First-principles data

L12 SnPt3 [Pm-3m, #221], lithium-for-tin substitution, 1/8 substitution by HSE06 → substitution energy E_sub 0.41 eV